Formula, Symmetry, System, Functional, Remark, Hole mass (harmonic mean over directions) [m_e]
calcium fluoride, Fm-3m, +4.5% shear deformation between [001] and [110], revPBE, doubtful, 2.148
Ga7AlAs8, Cm, -, r2SCAN, -, 0.107
LaYAlScO6, R3, -, r2SCAN, doubtful, 1.972
InAlP2, R3m, "+2% biaxial strain in the (0001) plane, other dimensions held", vdW-DF-cx, -, 0.277
KLaTiO4, P4/nmm, -0.8% biaxial strain parallel to (001), LDA, -, 3.779
silver tetrachlorogallate, C2/m, -, LDA, doubtful, 1.440
ordered In0.5Al1.5O3, R3, -1.5% biaxial strain parallel to (10-10), PBE, doubtful, 1.984
Sc2InAlO6, R3, "+2% biaxial strain in the (0001) plane, other dimensions held", LDA, doubtful, 1.345